Calculated properties

the (001) B20-type manganese monogermanide surface (slab thickness = 9.2 Å) was studied in SevenNet-l3i5 (machine-learned potential), where its E$_{surf}$ equals 1.16 J m-2.

Within PBEsol, the (11-20) surface of δ-WN (P-6m2) (8.6 Å film) (remark: doubtful: it includes the strain energy of another functional's geometry) is found to have an E$_{surf}$ of 2.39 J m-2.

The (001) surface of GeSiO4 (P-421m) (11.1 Å film) was studied in PET-OMAD-S (machine-learned potential), where its E$_{surf}$ equals 2.51 J m-2.

Within LDA, the (101) surface of dicobalt boride (Co$_{2}$B) (#140) (slab thickness = 8.1 Å) (remark: doubtful: it includes the strain energy of another functional's geometry) is found to have an E$_{surf}$ of 3.60 J m-2.

Within PBEsol, the (100) orthorhombic TiNiSi surface (slab thickness = 6.1 Å) is found to have an E$_{surf}$ of 2.89 J m-2.

Within PBEsol, the (010) In$_{4}$AlP$_{3}$As$_{2}$ surface (#8) (slab thickness = 6.2 Å) is found to have an E$_{surf}$ of 0.73 J m-2.

Within r2SCAN, the (001) KNaTe surface (#62) (slab thickness = 18.5 Å) is found to have an E$_{surf}$ of 0.32 J m-2.

the (11$\bar{2}$0) Hg$_{3}$SeTe$_{2}$ surface (#156) (slab thickness = 9.1 Å) was studied in PBE (remark: doubtful: it includes the strain energy of another functional's geometry), where its E$_{surf}$ equals 0.12 J m-2.

Within PBE+D3, the (010) Ga$_{2}$AlAs$_{3}$ surface (#44) (slab thickness = 6.0 Å) (remark: doubtful: it includes the strain energy of another functional's geometry) is found to have an E$_{surf}$ of 0.79 J m-2.

the (100) NbCrN surface (#129) (slab thickness = 7.6 Å) was studied in PET-OMAD-S (machine-learned potential), where its E$_{surf}$ equals 3.05 J m-2.

the (11$\bar{2}$0) 211 MAX phase Zr$_{2}$AlC surface (slab thickness = 6.5 Å) was studied in PET-OMat-S (machine-learned potential), where its E$_{surf}$ equals 1.73 J m-2.

the (10$\bar{1}$0) MoNbAs$_{2}$ surface (#164) (slab thickness = 14.4 Å) was studied in PET-MAD-S 1.6 (machine-learned potential), where its E$_{surf}$ equals 1.44 J m-2.

The (111) surface of auricupride (AuCu$_{3}$) (slab thickness = 6.5 Å) was studied in PBE (remark: doubtful: it includes the strain energy of another functional's geometry), where its E$_{surf}$ equals 1.13 J m-2.

Within PET-OMat-S (machine-learned potential), the (100) In$_{3}$P$_{2}$As surface (#44) (slab thickness = 8.3 Å) is found to have an E$_{surf}$ of 0.52 J m-2.

Within RPBE+D3, the (10$\bar{1}$0) wurtzite gallium nitride surface (#186) (slab thickness = 8.4 Å) (remark: doubtful: it includes the strain energy of another functional's geometry) is found to have an E$_{surf}$ of 1.75 J m-2.

The (100) surface of diniobium carbide (Nb$_{2}$C) (#62) (slab thickness = 16.3 Å) was studied in PET-MAD-S 1.6 (machine-learned potential), where its E$_{surf}$ equals 3.20 J m-2.

The (001) surface of Ni3Sn2Bi2 (C2/m) (15.6 Å film) was studied in PBEsol, where its E$_{surf}$ equals 0.74 J m-2.

the (10$\bar{1}$0) PbSn$_{2}$SSe$_{2}$ surface (#164) (slab thickness = 3.6 Å) was studied in PBEsol, where its E$_{surf}$ equals 0.51 J m-2.

The (11-20) surface of Au2Ag (P-3m1) (4.3 Å film) was studied in EAM (force field), where its E$_{surf}$ equals 1.14 J m-2.

In the lab, Ta (bcc, Im-3m) shows a mean surface energy of 2.9 J/m² (best value, extrapolated to 0 K). The (111) surface of tantalum (Ta) (#229) (slab thickness = 6.6 Å) was studied in PET-OMat-S (machine-learned potential), where its E$_{surf}$ equals 2.62 J m-2.

the (010) In$_{2}$GaAl$_{2}$As$_{5}$ surface (#8) (slab thickness = 4.1 Å) was studied in LDA (remark: doubtful: it includes the strain energy of another functional's geometry), where its E$_{surf}$ equals 0.67 J m-2.

Within PBE, the (11$\bar{2}$0) Hf$_{2}$CN surface (#166) (slab thickness = 4.8 Å) (remark: doubtful: it includes the strain energy of another functional's geometry) is found to have an E$_{surf}$ of 3.46 J m-2.

Within PBEsol, the (11$\bar{2}$0) Cs$_{4}$CdAsP surface (#160) (slab thickness = 15.5 Å) is found to have an E$_{surf}$ of 0.22 J m-2.

Within MEAM (force field), the (0001) Co$_{2}$Ni surface (#164) (slab thickness = 6.0 Å) is found to have an E$_{surf}$ of 1.73 J m-2.